{"formula": "RbCeCuBr6", "sg": "P-1", "xc": "r²SCAN+rVV10", "nearest neighbours (Cu–Br) [Å]": 2.50, "nearest neighbours (Ce–Br) [Å]": 2.76, "nearest neighbours (Rb–Br) [Å]": 3.37}
{"formula": "Mg2Ir5SnSi2", "sg": "P4/mbm", "xc": "r2SCAN", "plasma frequency [eV]": 4.30, "rms Fermi velocity [×10⁵ m/s]": 6.69, "resistivity times mean free path [×10⁻¹⁶ Ω m²]": 18.9, "lowest plasma frequency [eV]": 2.95, "highest plasma frequency [eV]": 6.17, "resistivity times mean free path along best axis [×10⁻¹⁶ Ω m²]": 9.92}
{"formula": "Dy3NS3", "sg": "Pnma", "xc": "r2SCAN", "electrons per atom (filled shells, Dy 5d)": 1.7, "band centre from the valence band top (filled shells, Dy 5d) [eV]": -2.71, "electrons per atom (filled shells, N 2p)": 4.1, "band centre from the valence band top (filled shells, N 2p) [eV]": -1.23, "electrons per atom (filled shells, S 3p)": 4.8, "band centre from the valence band top (filled shells, S 3p) [eV]": -2.24}
{"formula": "KRhTeO6", "sg": "P312", "xc": "r2SCAN", "electron effective mass [m_e]": 25.00}
{"formula": "Th6Cd23", "sg": "Fm-3m", "xc": "r2SCAN", "states at the Fermi level [per eV per atom]": 0.41}
{"formula": "Ca3Ag2F8", "sg": "P2/m", "xc": "r²SCAN + spin-orbit coupling", "valence spin splitting [meV]": 0.00, "valence spin splitting coefficient α [eV Å]": 0.00, "conduction spin splitting [meV]": 0.00, "conduction spin splitting coefficient α [eV Å]": 0.00}
{"formula": "Ca3Ag2Al", "sg": "P4/mmm", "xc": "r2SCAN", "interband ε2 (3 eV)": 7.5, "interband ε2 (5 eV)": 3.1}
{"formula": "Nb4AlC3 MAX phase", "xc": "r2SCAN", "absorption of a small sphere in water (400 to 700 nm) [μm²/μm³]": 9.5, "absorption of a small sphere in water (700 to 1350 nm) [μm²/μm³]": 2.5}
{"formula": "FrLiCdSe2", "sg": "I-4m2", "xc": "r²SCAN+rVV10", "electron effective mass [m_e]": 0.20}
{"formula": "KLiReBr6", "sg": "P-31c", "xc": "r²SCAN+rVV10", "magnetic moment [μB/atom]": 0.00}
{"formula": "RbCd4P3", "sg": "R-3m", "xc": "r²SCAN+rVV10", "electron mass (in the ab plane) [m_e]": 0.069, "electron mass (along c) [m_e]": 0.33}
{"formula": "LiMgPdSn-type CrFeCoGa", "xc": "r2SCAN", "site moments (Cr) [μB]": 2.43, "site moments (Fe) [μB]": -1.97, "site moments (Co) [μB]": 1.45}